DFT results

[DFT-PBE] rhombohedral Ta4Nb3C7 [R-3m], (0001) biaxial strain, ε = +1.5%: electronic DOS in a window of about ±0.4 eV centered on the Fermi energy = 0.336 states/eV per atom
[DFT (r2SCAN)] trigonal Zr10AlGaPb6 [P-31m]: electronic DOS in a window of about ±0.4 eV centered on the Fermi energy = 0.579 states/eV per atom
[DFT-PBE] orthorhombic La2Ru6InSi3 [Pmm2]: electronic DOS in a window of about ±0.4 eV centered on the Fermi energy = 0.809 states/eV per atom
[LAK] orthorhombic AuAg12In3 [Pmmm], +1.6% strain along the [010] axis, no transverse cell relaxation: electronic DOS in a window of about ±0.4 eV centered on the Fermi energy = 0.276 states/eV per atom
[vdW-DF] hexagonal Mo3ReS8 [P-6m2], under an applied pressure of 3 GPa: electronic DOS in a window of about ±0.4 eV centered on the Fermi energy = 0.248 states/eV per atom
[DFT-PBEsol] monoclinic TaW3S7Te [Cm]: electronic DOS in a window of about ±0.4 eV centered on the Fermi energy = 0.234 states/eV per atom
[DFT-PBEsol] Rh5Ga2As [Pbam], +0.5% biaxial strain in the (100) plane: electronic DOS in a window of about ±0.4 eV centered on the Fermi energy = 0.541 states/eV per atom, E_strain = 0.587 meV per atom, half-trace of the in-plane stress tensor (compression negative) = 1.502 GPa
[DFT (r2SCAN)] NbAl5 [P6322] (remark: doubtful): electronic DOS in a window of about ±0.4 eV centered on the Fermi energy = 0.475 states/eV per atom
[DFT-PBEsol] orthorhombic TiV2NbO8 [Cmmm], (001) biaxial strain, ε = -1.5%: electronic DOS in a window of about ±0.4 eV centered on the Fermi energy = 0.459 states/eV per atom, DOS spin polarization near E_F = 87.62 %, maximum atom-resolved spin moment = 1.297 μ_B, E_strain = 6.175 meV per atom, half-trace of the in-plane stress tensor (compression negative) = -6.126 GPa
[WC] delta-TaN [Fm-3m]: electronic DOS in a window of about ±0.4 eV centered on the Fermi energy = 0.399 states/eV per atom
[DFT (r2SCAN)] orthorhombic Ru5Co3Al8 [Pmmm]: electronic DOS in a window of about ±0.4 eV centered on the Fermi energy = 0.525 states/eV per atom
[DFT-PBEsol] monoclinic HfZr6TiN8 [P2/m], -1.5% uniaxial deformation along [010]: electronic DOS in a window of about ±0.4 eV centered on the Fermi energy = 0.324 states/eV per atom, E_strain = 3.159 meV per atom, tension-positive uniaxial stress = -5.816 GPa
[optB88-vdW] HfSnGeSiSe8 [P2]: electronic DOS in a window of about ±0.4 eV centered on the Fermi energy = 0.372 states/eV per atom
[optB88-vdW] trigonal Ga3B3N4As2 [P3m1]: electronic DOS in a window of about ±0.4 eV centered on the Fermi energy = 0.258 states/eV per atom
[DFT-PBEsol] hexagonal LuRe6Sn6 [P6/mmm], +2.4% (0001) biaxial strain, out-of-plane dimension fixed: electronic DOS in a window of about ±0.4 eV centered on the Fermi energy = 0.917 states/eV per atom, half-trace of the in-plane stress tensor (compression negative) = 9.592 GPa
[DFT (r2SCAN)] trigonal InAl5N5Sb [P3m1], (0001) biaxial strain, ε = -2%: electronic DOS in a window of about ±0.4 eV centered on the Fermi energy = 0.110 states/eV per atom, half-trace of the in-plane stress tensor (compression negative) = -7.219 GPa
[DFT (LDA)] tetragonal HfGe3O8 [I4/mmm], constrained to the HfZr3O8 lattice (remark: doubtful): electronic DOS in a window of about ±0.4 eV centered on the Fermi energy = 0.139 states/eV per atom
[DFT (LDA)] orthorhombic CdTe5 [Pmna]: electronic DOS in a window of about ±0.4 eV centered on the Fermi energy = 0.460 states/eV per atom
[DFT (LDA)] rhombohedral Hf8C5 [R-3m], (0001) biaxial strain, ε = -2%: electronic DOS in a window of about ±0.4 eV centered on the Fermi energy = 0.428 states/eV per atom
[DFT-PBE] hexagonal Ti3ReS8 [P-6m2], constrained to the Mo3ReS8 lattice (remark: doubtful): electronic DOS in a window of about ±0.4 eV centered on the Fermi energy = 0.425 states/eV per atom
[AM05] trigonal TaWS2Se2 [P3m1]: electronic DOS in a window of about ±0.4 eV centered on the Fermi energy = 0.343 states/eV per atom
[DFT (r2SCAN)] NbWTi2O8 [Imm2], +2% uniaxial strain along [010]: electronic DOS in a window of about ±0.4 eV centered on the Fermi energy = 0.564 states/eV per atom
[PW91] hexagonal ZrCo6Ge6 [P6/mmm]: electronic DOS in a window of about ±0.4 eV centered on the Fermi energy = 0.711 states/eV per atom
[DFT-PBE] trigonal V2WMoS8 [P3m1]: electronic DOS in a window of about ±0.4 eV centered on the Fermi energy = 0.270 states/eV per atom, DOS spin polarization near E_F = -18.27 %, maximum atom-resolved spin moment = 0.730 μ_B
[DFT (r2SCAN)] trigonal PtPb2 [P31m]: electronic DOS in a window of about ±0.4 eV centered on the Fermi energy = 0.515 states/eV per atom
[DFT-PBE] hexagonal Nb5N6 [P6_3/mcm], (10-10) biaxial strain, ε = -1% (remark: doubtful): electronic DOS in a window of about ±0.4 eV centered on the Fermi energy = 0.289 states/eV per atom
[DFT-PBEsol] monoclinic Pt7NiGe3Si5 [Pm]: electronic DOS in a window of about ±0.4 eV centered on the Fermi energy = 0.279 states/eV per atom
[optB88-vdW] MoW3Te8 [Pm], -3.6% uniaxial strain along [100], other dimensions held: electronic DOS in a window of about ±0.4 eV centered on the Fermi energy = 0.274 states/eV per atom
[optB88-vdW] HfTaSi3Ge [Cm]: electronic DOS in a window of about ±0.4 eV centered on the Fermi energy = 0.398 states/eV per atom
[DFT (LDA)] orthorhombic Fe7Pt8Ni [Cmmm]: electronic DOS in a window of about ±0.4 eV centered on the Fermi energy = 1.007 states/eV per atom, DOS spin polarization near E_F = -24.11 %, maximum atom-resolved spin moment = 2.816 μ_B
[r2SCAN+rVV10] Co10Pd5Ni [Pm]: electronic DOS in a window of about ±0.4 eV centered on the Fermi energy = 0.730 states/eV per atom, DOS spin polarization near E_F = -66.80 %, maximum atom-resolved spin moment = 2.103 μ_B
[DFT-PBEsol] Nb3TaO8 [Cmmm]: electronic DOS in a window of about ±0.4 eV centered on the Fermi energy = 0.462 states/eV per atom